{"compound": "gas-phase reaction e + (ZnCl2)2 → ZnCl2⁺ + ZnCl2 + 2e (dissociative ionisation)", "method": "B2GP-PLYP-D3(BJ)//ωB97X-D3(BJ)", "remark": "not checked against measurements", "0 K thermochemical threshold energy [eV]": 12.63}
{"compound": "SiO2 in the amorphous state", "system": "reaction Si-O + CH3OH → Si-OCH3 + H-O of one molecule with one Si-O bond, product of attack on a representative 1.63 Å Si–O bond, attacked Si initially coordinated by 4 O, leaving O by 2 Si at 126° to that bond", "method": "r²SCAN+rVV10", "remark": "a learned potential made the glass", "partial charge of the attacked silicon from Bader analysis [e]": 3.26, "partial charge (Bader) on the leaving O [e]": -1.50, "atoms-in-molecules (AIM) net charge of the molecule's oxygen [e]": -1.37, "atoms-in-molecules (AIM) net charge of the transferred hydrogen [e]": 0.68}
{"compound": "Ga atom inserted into amorphous W2N", "system": "relaxed from the largest voids, site-averaged", "method": "DFT-r2SCAN", "remark": "a learned potential made the glass", "Bader charge of Ga at the transition state of the easiest hop [e]": 0.40, "volume of the Bader basin of Ga at the easiest hop's saddle [Å^3]": 13.0, "μ(Ga) at the saddle point, lowest-barrier hop [Bohr magnetons]": 0.0, "dNN(Ga) at the saddle point of the lowest-barrier hop [Å]": 2.10}
{"compound": "diamond (carbon)", "system": "boron-vacancy complex, charge 0, spin 1/2, about Cs symmetry, nucleus: C with 4 C at 1.50 to 1.56 Å, 1.5 Å from the atom with the most spin, mean of 2 alike", "method": "r²SCAN on HSE06 geometries", "remark": "may be spin-contaminated", "spin density integrated over the atom's Voronoi cell [electrons]": -0.006}
{"compound": "the reaction Si2H6* → 2 SiH3* on Si-terminated tetragonal MoSi2(112)", "method": "RPBE//rev-vdW-DF2", "remark": "DFT didn't follow the whole path; the reactant is unbound in this method, so this means little", "energy barrier for the surface reaction from the adsorbed initial state [eV]": 0.73}
{"compound": "HMe-amd adsorbed on Si-terminated NiSi2(111)", "system": "HMe-amd: N,N'-dimethylacetamidine", "method": "optB88-vdW//rev-vdW-DF2", "remark": "the same calculation in rev-vdW-DF2 missed its lab check on binding energies", "adsorption free energy in the harmonic approximation at 200 °C and 10 Pa [eV]": -0.08, "adsorption free energy in the harmonic approximation at 300 °C and 10 Pa [eV]": 0.20, "adsorption free energy in the harmonic approximation at 400 °C and 10 Pa [eV]": 0.48}
{"compound": "bare Mo(110)", "system": "C atom (bonded to 2 H and 2 C, and to Mo of the surface) of intact adsorbed butanal, coverage 0.89 per nm²", "method": "r²SCAN on r²SCAN+rVV10 geometries", "Bader atomic charge q(C) in the electronic ground state [e]": -0.06, "net Bader charge of the core-ionized carbon atom, core-hole charge included [e]": -1.08, "Bader electrons gained by the adsorbate upon core-hole creation (overestimates the charge transfer)": 0.56}
{"compound": "SiMeCl3 adsorbed on bare Ir(111)", "system": "coverage 0.98 per nm², reacted: split into SiCH3Cl2 (on Ir) and Cl (on Ir), 1 Si-Cl bond opened", "method": "r²SCAN+rVV10", "remark": "this method missed its lab check; other products may be lower", "reactive chemisorption energy, gas-phase reference (negative = exothermic) [eV]": -1.98}
{"compound": "InGaZnO4 in the amorphous state", "system": "O atom (of a hydroxyl; neighbours Ga at 1.90 Å (which has 4 O), In at 2.32 Å (6 O); H at 0.982 Å; 0.98 Å from the defect) at interstitial H (charge -1; as a hydroxyl; nearest metals Ga at 2.4 Å, Zn at 2.6 Å, In at 2.8 Å, Ga at 3.1 Å and Zn at 3.3 Å)", "method": "DFT-r2SCAN", "remark": "not checked against measurements; a learned potential made the glass; metals trap two of the electrons, and in HSE06 such forms are almost never as stable as charge +1; includes a lasting rearrangement of the glass; without the cell's charged background, about 0.2 eV higher per unit of positive charge; with the core hole its sign may differ", "initial-state chemical shift of the O 1s binding energy from its mean in the defect-free film [eV]": 0.59, "O 1s binding energy shift in the initial-state approximation, relative to the same atom without the defect [eV]": 0.35}
{"compound": "wurtzite ZnO with Li on 8.33% of the cation sites and In on 8.33% of the cation sites", "system": "stress-free, one quasi-random Zn40Li4In4O48 cell", "method": "DFT-HSE06", "remark": "this method missed its lab check", "theoretical Eg (counting any defect levels) [eV]": 2.1}
{"compound": "epitaxial Co strained to the in-plane lattice of Fe(110)", "method": "rev-vdW-DF2", "remark": "the same calculation in r2SCAN+rVV10 missed its lab check on wetting; a layer relaxed to another structure in this method", "ΔEf (ML 2) per atom vs. unstrained bulk metal [eV]": 0.10, "ΔEf (ML 3) per atom vs. unstrained bulk metal [eV]": 0.08}
{"compound": "ruthenium aluminide (RuAl)", "space_group": "No. 221", "system": "aluminum self-interstitial, near-⟨110⟩ Al-Al split interstitial on the Al site", "method": "PBEsol + dilute-defect thermodynamics", "remark": "not checked against measurements; uses lower magnetic states in which it wasn't relaxed", "effective defect formation energy E_f,eff from the local Arrhenius slope of concentration at 300 °C, stoichiometric compound [eV]": 5.56, "Arrhenius formation energy at 300 °C in Al-rich material (0.2 at.% excess Al) [eV]": 4.98, "Arrhenius formation energy at 300 °C in Ru-rich material (0.2 at.% excess Ru) [eV]": 6.13}
{"compound": "the aqueous conversion of [Zn(OH)(H2O)5]⁺ (octahedral, singlet) to [Zn(OH)(H2O)4]⁺ (trigonal bipyramidal, singlet)", "system": "balanced by liquid water", "method": "ωB97M-V/SMD//B3LYP-D4 with no outer waters", "remark": "not checked against measurements", "Gibbs energy change under standard-state conditions at 25 °C [kJ mol⁻¹]": -2.3}
{"compound": "CH2-bridged OSG (SiCOH) with CH2 at 25% of the bridging sites (modeled as Si32C16O48H32)", "system": "reaction Si-C + HF → Si-F + H-C of one molecule with one Si-C bond, one bond selected for low ETS, r = 1.86 Å, θ(Si–C–X) = 105°/106°/126°, nearest neighbors of attacked Si: 2 O and 2 C, of leaving C: 2 H and 2 Si", "method": "transition-state theory on r²SCAN+rVV10", "remark": "not checked against measurements; the glass is a bond-switching model; no tunnelling or back reaction", "common logarithm of the preexponential factor A in s⁻¹ (T = 25 °C, zero-point contribution included)": 13.6, "log₁₀ k (k in s⁻¹, from the reactant complex, 400 °C)": 1.0, "common logarithm of the rate per bond in s⁻¹ at sorption equilibrium with 1 bar of gas at 400 °C": -3.1, "common logarithm of the preexponential factor A in s⁻¹ (T = 400 °C, zero-point contribution included)": 12.9, "log₁₀ k (k in s⁻¹, from the reactant complex, 900 °C)": 5.9, "common logarithm of the rate per bond in s⁻¹ at sorption equilibrium with 1 bar of gas at 900 °C": 0.6}
{"compound": "molybdenum monocarbide (MoC)", "space_group": "No. 187", "system": "H_i migration, fastest diffusion direction [001], 1 bar H2, dilute limit assumed, tunneling and compound formation neglected", "method": "RPBE + harmonic transition-state theory on rescaled r²SCAN geometries and vibrations", "remark": "not checked against measurements; the barrier along one axis is at rougher settings; one hop wasn't confirmed by a DFT saddle, so a barrier may be higher", "log₁₀ of the permeability Φ (atoms m⁻¹ s⁻¹) at 100 °C": 3.7, "log₁₀ of the permeability Φ (atoms m⁻¹ s⁻¹) at 400 °C": 10.8, "log₁₀ of the permeability Φ (atoms m⁻¹ s⁻¹) at 800 °C": 14.1}
{"compound": "ZrO2 (polar orthorhombic Pca2₁) doped with Al on 6.25% of the cation sublattice and charge-balanced by vacancies on 1.56% of O sites", "system": "coherent with the (001) plane of the polar phase at 0% biaxial strain, in its own most stable orientation, one SQS supercell (Zr30Al2O63)", "method": "r²SCAN+rVV10", "remark": "not checked against measurements", "energy difference from the polar Pca2_1 film, E − E_film(Pca2_1) [meV per formula unit]": 0.0}
{"compound": "rock salt Al0.75Sc0.25N with La on 2.08% of the cation sites", "system": "stress-free, one quasi-random Al35Sc12LaN48 cell", "method": "r²SCAN+rVV10", "effective coordination of N atoms": 5.6, "mean bond length at N sites [Å]": 2.082}
{"compound": "Cl-covered Si(001)-2×1, strained by +3.0% in its plane", "system": "reaction H(g) + Cl* → HCl(g) (abstraction by a radical) at a surface Si atom, 2.51 nm² cell", "method": "transition-state theory on r²SCAN+rVV10", "remark": "this method missed its lab check on barriers", "log10 of the gas-surface reaction rate in s⁻¹ per free site at a reactant gas pressure of 1 Torr and 400 °C": 4.6, "log10 of the gas-surface reaction rate in s⁻¹ per free site at a reactant gas pressure of 1 Torr and 600 °C": 4.9, "log10 of the gas-surface reaction rate in s⁻¹ per free site at a reactant gas pressure of 1 Torr and 800 °C": 5.2, "log10 of the gas-surface reaction rate in s⁻¹ per free site at a reactant gas pressure of 1 Torr and 1000 °C": 5.3}
{"compound": "gas-phase reaction dmbd → CH3C(CH2)CCH2 + CH3", "system": "dmbd: 2,3-dimethylbutadiene", "method": "rev-vdW-DF2//PBE0-D3(BJ)", "298 K enthalpy of reaction [kJ mol⁻¹]": 366.5}
{"compound": "TS for the homogeneous vapor-phase exchange of ligands that converts TiI4 and SiCl4 into TiClI3 and SiCl3I", "system": "singlet-state reaction", "method": "ωB97X-D3(BJ)", "magnitude of the imaginary vibrational frequency [cm⁻¹]": 59, "Hirshfeld charge of the first reactant fragment [e]": 0.09}
{"compound": "free-standing ZrO2 slab (parent phase: polar orthorhombic Pca21, orientation: (001), cation layers: 6)", "system": "c-axis polarization, 27 Å² cell, 4 H2O added to each surface, 1 H⁺ relocated from the positively poled to the negatively poled surface", "method": "one-shot HSE06 on r²SCAN+rVV10 orbitals and geometries", "remark": "not checked against measurements; rough, as the bare film leaves this phase", "H2O adsorption energy per cell relative to the bare film (negative = favorable) [eV]": -7.219}
{"compound": "cyclo[CH2CH2CH2CH2CH2CH2CH2CH] adsorbate on the Si-terminated PtSi(011) facet (axes b < a < c)", "method": "rev-vdW-DF2", "shortest C–Si bond length between adsorbate and surface [Å]": 1.92, "length of the longest C-C bond within the adsorbed species [Å]": 1.54}
{"compound": "reaction CN* → C* + N* on Si-terminated Mo3Si(110)", "method": "RPBE//rev-vdW-DF2", "remark": "not checked against measurements", "energy change of the surface reaction, each species adsorbed on its own [eV]": 0.50}
{"compound": "AlH(CH3)Cl* → Al(CH3)Cl* + H* on Al/Ni-terminated NiAl(110)", "method": "r²SCAN+rVV10//rev-vdW-DF2", "remark": "the same calculation in rev-vdW-DF2 missed its lab check", "energy barrier for the surface reaction from the adsorbed initial state [eV]": 0.07, "apparent activation energy relative to the gas-phase reactant [eV]": -2.19}